Calculated properties

1. Sn2TeS6 (P-31m): r2SCAN+rVV10 and r2SCAN band center of the strongest IR absorption 130 1/cm, IIR of the strongest band 3339 km/mol, sum of IR intensities 5924 km/mol, maximum polar-mode LO frequency ωLO 346 1/cm
2. CaN₄H₁₆B₂ (C2/m, #12): r2SCAN+rVV10 and r2SCAN band center of the strongest IR absorption 2436 1/cm, IIR of the strongest band 905 km/mol, sum of IR intensities 6761 km/mol, maximum polar-mode LO frequency ωLO 3485 1/cm
3. GaMnF₅ (C2/c, #15): r2SCAN+U and HSE06 band center of the strongest IR absorption 579 1/cm, IIR of the strongest band 441 km/mol, sum of IR intensities 1844 km/mol, maximum polar-mode LO frequency ωLO 685 1/cm
4. NiAs-type barium monoxide (P6₃/mmc, #194): r²SCAN band center of the strongest IR absorption 206 1/cm, IIR of the strongest band 826 km/mol, sum of IR intensities 1392 km/mol, maximum polar-mode LO frequency ωLO 427 1/cm; vs experiment: BaO (rock salt, Fm-3m): zone-centre LO phonon 13.02 THz (300 K, inelastic neutron scattering)
5. tellurium(VI) oxide (Pnma, #62): r²SCAN band center of the strongest IR absorption 753 1/cm, IIR of the strongest band 768 km/mol, sum of IR intensities 3582 km/mol, maximum polar-mode LO frequency ωLO 889 1/cm
6. beta-silver vanadium trioxide (Cm, #8): r²SCAN band center of the strongest IR absorption 490 1/cm, IIR of the strongest band 1910 km/mol, sum of IR intensities 5324 km/mol, maximum polar-mode LO frequency ωLO 919 1/cm
7. caesium bismuthide (Fm3̄m, #225): r2SCAN+rVV10 and r2SCAN band center of the strongest IR absorption 40 1/cm, IIR of the strongest band 147 km/mol, sum of IR intensities 198 km/mol, maximum polar-mode LO frequency ωLO 74 1/cm
8. MgBa₂Sb₂ (Ibam, #72): r2SCAN+rVV10 and r2SCAN band center of the strongest IR absorption 224 1/cm, IIR of the strongest band 269 km/mol, sum of IR intensities 1169 km/mol, maximum polar-mode LO frequency ωLO 257 1/cm